First-principles data

With PBEsol + Landauer transport, we obtain for Sc substituting for Al at the Σ11 (113)[1-10] symmetric tilt grain boundary in L12 Al3Sc (number of solute atoms per unit GB area = 1.81 nm⁻²) (remark: the same calculation in r2SCAN missed its lab check on pure metals' clean boundaries; may not be converged) an excess specific resistance relative to the clean boundary of -0.090 fΩ m², an ASR (area-specific resistance) of 1.63 fΩ m², an average electron reflection coefficient of 48.4 % and an area-normalised Landauer conductance, G/A of 0.2968 ×10¹⁵ S/m².

With LAK + Landauer transport, we obtain for interstitial O at an asymmetric Σ75 (3 -4 0)/(2 -11 10) GB in fcc Cu, 52.2° (site no. 13 of 96 in order of increasing energy from a machine-learning potential, 1.04 solutes per nm²) (remark: the same calculation in r2SCAN missed its lab check on pure metals' clean boundaries; may depend on the cell's size; may not be converged) an excess specific resistance relative to the clean boundary of 0.112 fΩ m², an ASR (area-specific resistance) of 0.313 fΩ m², an average electron reflection coefficient of 26.8 % and an area-normalised Landauer conductance, G/A of 0.8541 ×10¹⁵ S/m².

Calculations on Si_Al substitution at the Σ3 (112)[1-10] STGB in CsCl-type NiAl (number of solute atoms per unit GB area = 2.49 nm⁻²) with PBEsol + Landauer transport (remark: the same calculation in r2SCAN missed its lab check on pure metals' clean boundaries; may not be converged) yield an excess specific resistance relative to the clean boundary of 0.040 fΩ m², an ASR (area-specific resistance) of 0.321 fΩ m², an average electron reflection coefficient of 25.2 % and an area-normalised Landauer conductance, G/A of 0.7853 ×10¹⁵ S/m².

With LAK + Landauer transport, we obtain for O interstitial at the asymmetric 22° (10 -9 -1 7)/(5 -11 6 7) grain boundary in hcp Ru (site no. 85 of 136 in order of increasing energy from a machine-learning potential, 0.84 solutes per nm²) (remark: the same calculation in r2SCAN missed its lab check on pure metals' clean boundaries) an excess specific resistance relative to the clean boundary of 0.059 fΩ m², an ASR (area-specific resistance) of 0.723 fΩ m², an average electron reflection coefficient, incident from the (10 -9 -1 7) grain of 53.0 %, an average electron reflection coefficient, incident from the (5 -11 6 7) grain of 54.1 % and an area-normalised Landauer conductance, G/A of 0.7402 ×10¹⁵ S/m².